Task: estimate the r²SCAN+rVV10 result for a bilayer of ZrSSe (Se-Zr-S from the bottom) on GaSe sliding from AbbA BcA to AbbA CaB stacking (sites lettered from the bottom, anions in capitals, strained to a common lattice) (remark: not checked against measurements).
Answer: lattice const. 3.742 Å, isotropic in-plane strain imposed on the GaSe layer -0.22 %, biaxial strain imposed on the ZrSSe (Se-Zr-S from the bottom) layer 0.25 %, magnitude of the electrostatic potential step across a lone ZrSSe layer on this lattice 0.076 V, change in the potential step ΔV = V(vacuum above) − V(vacuum below) 95.1 mV and reversible 2D polarisation P_⊥ (half the absolute change in perpendicular dipole moment per unit area) 0.421 pC/m